Simulation summary

With GGA-PBEsol, we obtain for a neutral missing vanadium atom (site 2 of 3) in V3Rh5 [Amm2, #38] (32-atom cell, Rh-rich growth conditions) a defect formation energy of 1.48 eV.

With r²SCAN, we obtain for Cu substituting for Rh in ZrRhAu [I4mm] (1 in 9) a lattice constant a of 3.454 Å, a cell length c of 8.822 Å, an average distance from the dopant site to its 14 nearest neighbors of 3.014 Å and a ΔV_atom/V_atom of -0.234 %.

With PET-OMat-S (machine-learned potential), we obtain for Nb2Ru6B [Fm-3m, #225] a wavenumber of the lowest-lying optical phonon at the Brillouin zone centre (negative if imaginary) of 121.1 1/cm.

With GGA-PBEsol, we obtain for a (010)-oriented surface of Pb3SnSe2Te2 [Cm, #8] (film 8.8 angstroms in thickness) an E_vac − E_CBM of 3.89 eV.